First-principles data

formula & space group & case & method & remark & result \\
\hline
silicon carbide & F-43m, #216 & V_Si defect at the 90° Shockley partial with C core, Burgers vector 1/6⟨112⟩, line along ⟨110⟩, glide plane (111), core structure: glide set, with the double-period reconstruction, one defect per 12.3 Å of line & r2SCAN meta-GGA & a neighbour fills the vacancy at the core or in the bulk & distance of its best site from the core's centre (charge +1) 0.5 Å \\
gallium antimonide & F-43m, #216 & V_Ga at the Ga core of the 30° Shockley partial dislocation, Burgers vector 1/6⟨112⟩, line along ⟨110⟩, glide plane (111), core structure: glide set, with its core atoms paired along the line, one defect per 17.3 Å of line & r2SCAN meta-GGA & - & distance of its best site from the core's centre (charge -1) 0.6 Å; excess Voronoi volume of its best site in the clean core (charge -1) -5.2 % \\
indium phosphide & F-43m, #216 & V_In defect at the 90° Shockley partial with P core, Burgers vector 1/6⟨112⟩, line along ⟨110⟩, glide plane (111), core structure: glide set, with the double-period reconstruction, one defect per 16.7 Å of line & r2SCAN meta-GGA & a neighbour fills the vacancy at the core or in the bulk & distance of its best site from the core's centre (charge -1) 0.8 Å \\